## AgGeTaO<sub>5</sub> in C2/c, No. 15, (001) slab, a half layer of AgGeO termination above O, from the bulk band edges
r²SCAN results
conduction band minimum below the vacuum level: 4.51 eV

## diamond cubic Si in Fd-3m, In on Si's site next to interstitial F
HSE results
E<sub>bind</sub> (> 0 is attractive) for E<sub>F</sub> at the VBM: 0.64 eV
E<sub>bind</sub> (> 0 is attractive) for E<sub>F</sub> at midgap: 0.78 eV
E<sub>bind</sub> (> 0 is attractive) for E<sub>F</sub> at the CBM: 0.10 eV
E<sub>bind</sub> (> 0 is attractive) for neutral defects: 1.79 eV

## zirconium lead oxide Zr<sub>3</sub>PbO in Cmcm, No. 63, (010) slab, 2 Zr termination above Zr
r²SCAN results
E<sub>vac</sub> − E<sub>F</sub>: 3.90 eV

## cubic AlAs, C replacing As, optimal growth conditions for forming the defect
r²SCAN with HSE06 band edges results
formation energy (charge 0, Fermi level at VBM): 2.09 eV
formation energy (charge -1, Fermi level at VBM): 2.19 eV

## CuAu-I-type Ga<sub>2</sub>SbAs, Pm replacing Ga, optimal growth conditions for forming the defect
r²SCAN+rVV10 with HSE06 band edges results
energy of defect formation with the Fermi level at the gap centre: 2.37 eV

## zinc tin selenide Zn<sub>2</sub>SnSe<sub>4</sub> in I-4, No. 82, Al replacing Zn, crystallographic site 2c, frac. coords. [0, 0.5, 0.25]
r²SCAN+rVV10 with HSE06 band edges results
(1+/0) defect level above the top of the valence band: 1.75 eV
(1+/0) defect level below the bottom of the conduction band: 0.02 eV

## zircon-type ThGeO<sub>4</sub>, (100) slab, O termination above ThGeO<sub>2</sub>
r²SCAN results
occupied surface-state energy referenced to the valence band top: 0.30 eV
direction-averaged surface stress (tensile positive): 1.4 N/m

## V-W-Mo compound V<sub>4</sub>WMo<sub>3</sub> in Pmmm, No. 47, (010) slab, V<sub>2</sub>WMo termination above V<sub>2</sub>Mo<sub>2</sub>
r²SCAN results
E<sub>vac</sub> − E<sub>F</sub>: 4.76 eV